Computed values

Compound, Symmetry, Method, Remark, Theoretical VBM–CBM gap [eV]
trigonal PtSn₂S₅Se, P3m1, BEEF-vdW, doubtful: it relaxed to a cell whose proportions differ from the given one's by over 8%, 0.57
rhombohedral InGa₆P₅As₂, R3m, DD-PBE0, -, 0.96
triclinic Ba₂Sr₂Ti₂Se₅S₃, P1, r2SCAN+SOC, -, 2.26
triclinic Zn₂SnSiAsP₃, P1, HSE06, -, 1.89